DFT results

Crystal  Space group  Functional  Remark  Heat of formation [eV/atom]
Sc$_{4}$Pd$_{2}$Al  R-3m  r²SCAN+rVV10  doubtful: it includes the strain energy of another functional's geometry  -0.6
In2Ga2Se5Te  Cm  BEEF-vdW  doubtful: it includes the strain energy of another functional's geometry  -0.4
ScInS$_{2}$  R-3m  r²SCAN  -  -1.5
Ba$_{3}$Sc$_{4}$O$_{9}$  R-3m  r²SCAN+D3(BJ)-ATM  -  -3.6